With DD-r2SCAN, we obtain for Tc on In's site in zinc-blende InP in F-43m (net spin 2 μB at charge +2 and 1 μB at charge +1) (remark: such values missed their lab check) a lattice relaxation energy in charge state +2, starting from the relaxed structure of charge state +1 of 0.10 eV, a S (q = +2, from the q = +1 geometry) of 4.9, an effective phonon energy ħΩ in charge state +2, along the +2/+1 configuration coordinate of 17 meV, a lattice relaxation energy in charge state +1, starting from the relaxed structure of charge state +2 of 0.10 eV, a S (q = +1, from the q = +2 geometry) of 4.9 and an effective phonon energy ħΩ in charge state +1, along the +2/+1 configuration coordinate of 18 meV. Calculations on a Ga atom (bonded to 4 O; 3.24 Å from the defect) at an O vacancy holding two H (charge +2; as one H on metal and a hydroxyl; the missing O was bonded to 3 Ga and 1 Zn; nearest metals Ga at 1.8 Å, Ga at 2.0 Å, Ga at 2.4 Å, Zn at 2.7 Å and Ga at 3.5 Å) in amorphous indium gallium zinc oxide with an atomic ratio of In:Ga:Zn = 1:4:1 with DFT-r2SCAN (remark: not checked against measurements; a learned potential made the glass; without the cell's charged background, about 0.2 eV higher per unit of positive charge; with the core hole its sign may differ) yield an initial-state chemical shift of the Ga 1s binding energy from its mean in the defect-free film of -0.62 eV and an initial-state Ga 1s core-level shift (CLS) from the same atom's binding energy in the pristine structure of -0.11 eV. With ωB97M-V//r2SCAN+rVV10, we obtain for the reaction O-H* + (O)2HfCl2* → (O)3HfCl* + HCl (later ligand exchange; following O-H* + HfCl4 → O-HfCl3* + HCl and then O-H* + O-HfCl3* → (O)2HfCl2* + HCl; the grafted Hf is bonded to two O and one OH of the surface) on α-phase Al2O3(0001) surface after hydroxylation, with an areal density of bridging OH of 15.3 nm⁻² (A = 1.37 nm² per surface cell) (remark: not checked against measurements) an energy change of reaction to the separated products at the most favorable site identified of 1.59 eV. With r2SCAN+rVV10, we obtain for strontium- and niobium-codoped Hf0.5Zr0.5O2, space group Pbcn (No. 60), cation-site fractions 6.25% Sr and 12.5% Nb (relaxed lattice parameters and positions (zero stress), one Hf13Zr13Nb4Sr2O64 SQS, no configurational averaging) an effective CN of Nb of 5.4, a mean bond length at Nb sites of 1.982 Å, an effective CN of Hf of 5.9, a mean bond length at Hf sites of 2.097 Å, an effective CN of Zr of 5.7 and a mean bond length at Zr sites of 2.093 Å.